{"formula": "delta-TiN", "case": "migration of the C interstitial, path: the lowest for long-range travel", "xc": "RPBE", "remark": "not checked against measurements", "migration barrier [eV]": 1.70, "migration volume ΔVm = ∂Em/∂P [Å3]": -1.5, "rate of change of the diffusion barrier with equibiaxial tensile strain in the (001) plane, lowest value over orientations [meV/%]": 25, "strain derivative of the migration barrier for biaxial strain in the (001) plane (tensile positive), maximum over orientations [meV/%]": 44, "minimum strain derivative of the migration barrier over orientations, uniaxial stress along [100] (tensile strain positive) [meV/%]": 10, "largest (most positive) strain coefficient of the migration energy among orientations, under uniaxial tension along [100] [meV/%]": 26}
{"formula": "CuAl2", "sg": "I4/mcm", "case": "Al on Cu's site paired with one Cu vacancy", "xc": "RPBE", "remark": "the same calculation in r2SCAN missed its lab check on diffusion in compounds", "in-plane migration energy Em (⊥ c) [eV]": 1.29, "activation energy for diffusion in the basal plane (formation + migration), stoichiometric crystal at 300 °C [eV]": 2.59, "migration energy Em (∥ c) [eV]": 0.75, "c-axis diffusion activation energy Q, E_f + Em, stoichiometric composition at 300 °C [eV]": 2.05}